First-principles data

* amorphous form of InGaZnO4, O atom (bonded to 2 In and 1 Ga; 2.50 Å from the defect) at interstitial H (charge -1; as H on metal; nearest metals In at 1.9 Å, In at 2.2 Å, Ga at 2.6 Å, Ga at 2.6 Å and Zn at 2.8 Å): r2SCAN (remark: such values missed their lab check; a learned potential made the glass; usually not the lowest form at this charge) quadrupole coupling C_Q of ¹⁷O 4.57 MHz, field-gradient asymmetry η 0.49